Simulation summary

Crystal & System & Functional & Remark & Result \\
\hline
a-InGaZnO4 functionalized with OH at 6.9 groups/nm² & surface In atom (bonded to 4 O, and to Cl of the adsorbate; 1.4 Å below the adsorbate-free surface's top heavy atom) beside intact adsorbed InCl3, coverage 0.86 per nm² & r2SCAN ΔSCF on r2SCAN+rVV10 geometries & its lab check passed, but had no case like this; one small patch, and a learned potential made the glass; the surface is metastable, as it has a lower form; partly dissociated, with a bond stretched by over 18%; its calibration, in a metal, may not carry over; a bond of the surface opens & In 3d5/2 core ionization energy (relative to the vacuum level of the surface with no adsorbate, calibrated using one experimental peak) 449.75 eV \\
hydroxylated bixbyite In2O3(111), with 3.4 bridging OH per nm² & surface In atom (bonded to 5 O; 1.7 Å below the surface's top heavy atom; one of 3 alike) & HSE06 ΔSCF on r2SCAN+rVV10 geometries & its calibration, in a metal, may not carry over & In 3d5/2 photoelectron peak position on a vacuum-referenced binding-energy scale calibrated with one experimental line 448.82 eV \\